crystal & space group & system & method & remark & result \\
\hline
In$_{2}$PtLi & #225 & r2SCAN-relaxed structure & LAK & - & product ρλ of resistivity and mean free path (constant mean free path) 12.0 ×10⁻¹⁶ Ω m² \\
(111)-oriented CoSi$_{2}$ with a bare surface ending in the atomic planes Si, Co, Si & - & surface Si atom (bonded to 3 Co and 3 Si, and to F of the adsorbate; level with the adsorbate-free surface's top heavy atom; one of 3 alike) beside reacted WF6 (split into F5W (on Co and Si) and F (on Si)), surface concentration Γ = 0.91 nm⁻² & r²SCAN+rVV10 & other products may be lower & shortest bond length Si-Co 2.24 Å; longest bond length Si-Co 2.29 Å; shortest bond length Si-Si 2.53 Å; longest bond length Si-Si 2.60 Å; bond length Si-F (to the adsorbate) 1.68 Å \\
freestanding (101)-oriented rutile TiO$_{2}$ (P42/mnm) film 6 cation layers thick & - & 2×1 surface supercell (50 Å²), each surface carrying 2 substitutional NH on O sites & LDA on r²SCAN+rVV10 geometries & not checked against measurements; sensitive to the arrangement of H & magnitude of the difference between its faces' vacuum levels 0.01 eV \\
clean InP (110) & - & reaction Zn(CH3)2(g) → ZnCH3* + CH3* (dissociative adsorption; ZnCH3 goes to the P atom and CH3 to the In atom) at two top atoms that surface each other across a trough (bare In and bare P), 1.47 nm² supercell & HSE06-D3(BJ)//r²SCAN+rVV10 & r2SCAN+rVV10 missed its lab check on barriers & activation barrier (from the adsorbed state) 0.20 eV; transition-state energy (relative to the separated reactants) -0.85 eV; reverse barrier 0.15 eV; overall barrier (largest rise from any state to a later one) 0.20 eV \\
HfO$_{2}$(-111) (monoclinic, hydroxylated, 2.3 terminal OH nm⁻² + 2.3 bridging OH nm⁻²) & - & Cl atom (in Cl3Hf; bonded to Hf) of reacted HfCl4 (split into Cl3Hf (on Hf and O) and Cl (on Hf)), surface concentration Γ = 0.76 nm⁻² & HSE06 ΔSCF on r²SCAN+rVV10 geometries & its lab check passed, but had no case like this; other products may be lower & core-level Cl 2p3/2 binding energy (from the vacuum level of the adsorbate-free surface, calibrated to one measured line) 203.38 eV \\
InGaZnO$_{4}$ (amorphous) & - & Ga atom (bonded to 4 O at 1.83 to 1.87 Å), no defects, quench #8 & LAK on r²SCAN geometries & such values missed their lab check; a learned potential made the glass & quadrupole coupling C_Q of ⁷¹Ga 11.9 MHz \\
Pd$_{2}$CaAs$_{2}$ & #139 & r2SCAN-relaxed structure & r²SCAN+SOC & - & ballistic conductance per area (across the (001) plane) 0.620 ×10¹⁵ S/m²; ballistic conductance per area (across the (100) plane) 0.460 ×10¹⁵ S/m²; ballistic conductance per area (across the (110) plane) 0.467 ×10¹⁵ S/m²; ballistic conductance per area (across the (101) plane) 0.488 ×10¹⁵ S/m²; ballistic conductance per area (across the (111) plane) 0.476 ×10¹⁵ S/m² \\
adsorbed Mo(CO)₅ on silicon-terminated MoSi₂(10-11) (hexagonal polymorph) & - & - & r²SCAN+rVV10//rev-vdW-DF2 & the same calculation in rev-vdW-DF2 missed its lab check; the surface itself rearranges & formation energy (against Mo(s), CH4(g), H2O(g) and H2(g)) 9.10 eV \\
isolated Mo adatom on Cu(100) with 25% Ag in the top layer & - & - & transition-state theory on RPBE with r²SCAN+rVV10's prefactor & not checked against measurements; the adatom is metastable, as it's lower once it enters or rearranges the surface; the added element's arrangement is assumed; the prefactor is assumed, and may be tenfold off & rate per path of exchange with a surface atom (25 °C) 660000 s⁻¹; rate per path of exchange with a surface atom (100 °C) 1.5e+07 s⁻¹; rate per path of exchange with a surface atom (250 °C) 5.1e+08 s⁻¹; rate per path of exchange with a surface atom (400 °C) 3.7e+09 s⁻¹ \\
splitting of a free CHFCl$_{2}$ molecule into neutral CHCl$_{2}$ and F fragments & - & - & r²SCAN-D4//ωB97X-D3(BJ) & not checked against measurements & bond dissociation energy at 0 K 4.48 eV \\
polar dissociation of an isolated CHClBrI molecule to CClBrI⁺ and H⁻ by electron impact & - & - & CCSD(T)//ωB97X-D3(BJ) & not checked against measurements & thermochemical threshold energy at 0 K 10.95 eV \\
splitting of the cyclic adsorbate CH$_{2}$CHCHCHCHCH into adsorbed C$_{6}$H$_{6}$ and one hydrogen adatom on the (0001) face of ruthenium & - & - & optB88-vdW//rev-vdW-DF2 & the same calculation in rev-vdW-DF2 missed its lab check & activation barrier from the adsorbed reactant 0.53 eV \\